DFT results

Crystal; Space group; System; Functional; Remark; Result
SnSiC2; No. 156; +3% [1-100] uniaxial strain, lateral dimensions fixed; PET-MAD-S 1.6 (machine-learned potential); -; "E_strain 11.87 meV per atom; σ (uniaxial, tension positive) 9.364 GPa"
PtPdNi2; No. 12; -1% [100] uniaxial strain; EAM (force field); -; "E_strain 0.804 meV per atom; σ (uniaxial, tension positive) -2.057 GPa"
SrAl2SnO6; No. 146; -; BLYP; doubtful; hole eff. mass (directional harmonic avg.) 2.295 mₑ
Fe2Co3Pt3; No. 99; -; EAM (force field); -; elastic constant C44 99.25 GPa